Calculated properties

According to PET-MAD-S 1.6 (machine-learned potential), HfAg₃ in P4/nmm has a formation energy from the elements of 0.0 eV/atom.